DFT results

Q: What does a study of an altermagnet's splitting in HSE06 (with r2SCAN+U+rVV10's k-mesh correction) give for Co2IBr2Cl in P2221 (remark: from a coarse k-mesh)?
A: The HSE06-calculated average altermagnetic (AM) splitting of opposite-spin bands is 0.056 eV.

Q: What does HSEsol give for rubidium tetrathiophosphate in No. 62?
A: The total magnetic moment per atom is 0.00 μB/atom.